Computed values

With r2SCAN meta-GGA, we obtain for ordered BaLaSi1.5Ge0.5 [Cm, monoclinic] a density of states within about 0.4 eV of the Fermi level of 0.650 states/eV per atom and an energy of mixing from BaLaSi2 and BaLaGe2 in the Cmcm structure of 3.638 meV/atom. Calculations on a tin atom occupying an arsenic lattice site (Sn_As) in Ba2As (barium arsenide) [Pnma, orthorhombic] (1 out of 8) with r²SCAN+SOC yield a density of states within about 0.4 eV of the Fermi level of 0.700 states/eV per atom. With r2SCAN meta-GGA, we obtain for La2Ag2O5 (lanthanum silver oxide) [C2/m, monoclinic] a density of states within about 0.4 eV of the Fermi level of 0.213 states/eV per atom. With DFT (PBEsol), we obtain for a neutral vacancy on the palladium sublattice (V_Pd) (site 2 of 5) in intermetallic ScPd14Ag [P4/mmm, tetragonal] (periodic cell with 32 atoms) a density of states within about 0.4 eV of the Fermi level of 1.167 states/eV per atom. Calculations on intermetallic Sr2Rh4AgSn3 [P-4m2, tetragonal] with r2SCAN meta-GGA yield a density of states within about 0.4 eV of the Fermi level of 0.429 states/eV per atom. With r²SCAN+SOC, we obtain for In substituting for Al (next to 1 Au and 3 Ge) in CaAuAl4Ge2 [R-3m] (1 in 16) a density of states within about 0.4 eV of the Fermi level of 0.194 states/eV per atom. With rMS-RPBEl, we obtain for Ta5B2Ge [Fmmm] a density of states within about 0.4 eV of the Fermi level of 0.332 states/eV per atom. Calculations on a neutral vacancy on the niobium sublattice (V_Nb) in D022 niobium trialuminide (periodic cell with 36 atoms) with DFT (PBEsol) yield a density of states within about 0.4 eV of the Fermi level of 0.224 states/eV per atom.